DFT results

| formula | space group | case | method | remark | result |
|---|---|---|---|---|---|
| HfTi7Si8 | Pm | -2.4% [100] uniaxial strain, lateral dimensions fixed | GGA-PBE | - | density of states N(E) averaged over approximately EF ± 0.4 eV 0.391 states/eV per atom; ΔE vs. the undeformed cell 8.522 meV/atom; uniaxial stress (+ tensile, − compressive) -7.687 GPa |
| VMoTe2 | P-3m1 | - | GGA-PBEsol | doubtful | total magnetic moment per atom 0.24 μB per atom |